Calculated properties

r²SCAN on HSE06 geometries run on 4H-carborundum, pair made of a vanadium-for-silicon substitution and a carbon interstitial, 4H polytype, charge 0, spin 1/2, on the quasi-cubic site of Si, about Cs symmetry, nucleus: Si with 4 C at 1.84 to 1.90 Å, 3.13 Å from the atom with the most spin, mean of 2 alike finished: net unpaired spin inside the atomic Voronoi polyhedron = 0.004 electrons
r²SCAN on HSE06 geometries run on m-hafnium(IV) oxide, Nb(Hf)-V(O) associate, charge +2, spin 1/2, on the O site with 3 Hf at a mean 2.08 Å, about C1 symmetry, nucleus: Hf with 7 O at 2.04 to 2.30 Å, 3.48 Å from the atom with the most spin finished: net unpaired spin inside the atomic Voronoi polyhedron = 0.005 electrons
r²SCAN on HSE06 geometries run on diamond cubic elemental silicon in Fd-3m, #227, Cl(Si), charge 0, spin 1/2, about C1 symmetry, nucleus: Si with 4 Si at 2.35 to 2.36 Å, 6.82 Å from the atom with the most spin (remark: may be spin-contaminated) finished: net unpaired spin inside the atomic Voronoi polyhedron = 0.031 electrons